Calculated properties

We ran TASK on N on O's site near the interface of amorphous SiO2 on amorphous InGaZnO4 (2.5 Å into the amorphous InGaZnO4 from interface 1, at a site bonded to 1 Ga + 1 In + 1 Zn) (remark: one site in one model; a nearby site is lower; a lower state of another sort isn't counted; includes a wider rearrangement of the stack; not converged with the cell's size; an unsure charge correction; the same calculation in HSE06 missed its lab check) and found that its effective correlation energy U (charge +3) is 0.67 eV.